Computed values

HfV2O5 (C2/c) | r2SCAN+U (remark: the magnetic order is undecided) | net magnetic moment μ 0.50 μB per atom
Pt₂BaO₅ (Fmmm, No. 69) | r²SCAN | net magnetic moment μ 0.00 μB per atom
Zn₂SiAs₄ (I4₁/amd, No. 141) | r2SCAN+rVV10 | net magnetic moment μ 0.00 μB per atom
AlInSe₂S (C2/m, No. 12) | r2SCAN+rVV10 | net magnetic moment μ 0.00 μB per atom